a-Si0.8Ga0.2O1.9 on Ge was studied in r²SCAN (remark: a learned potential made the glass; this method failed its lab check), where its ρ (insulator) equals 2.540 g/cc and its ε_inf (insulator) equals 2.227.
a TiSi (210) (Pnma) contact on Si2CN4 (100) (Aea2) was studied in r2SCAN+rVV10 with HSE06 band edges (remark: this method failed a lab check: a barrier's change between two metals on one substrate), where its n-type Schottky barrier height equals 2.86 eV and its p-type Schottky barrier height equals 2.91 eV.
Within r2SCAN+rVV10 with HSE06 band edges, I4/mmm Dy2O2Te(101) on P42/mnm TiO2(110) (remark: 4f levels left out) is found to have a band offset VBM(film) − VBM(substrate) of 3.04 eV and a band offset CBM(film) − CBM(substrate) of 1.33 eV.
Within HSE06 + spin-orbit coupling, the HgMgS (Hg fraction 0.0625)–ZnSe heterointerface, coherently strained to (001)-oriented ZnSe is found to have a band offset CBM(second layer) − CBM(first layer) of -0.145 eV, a band offset VBM(first layer) − VBM(second layer) of -1.339 eV, a calculated bandgap of the first layer of 3.808 eV and a calculated bandgap of the second layer of 2.323 eV.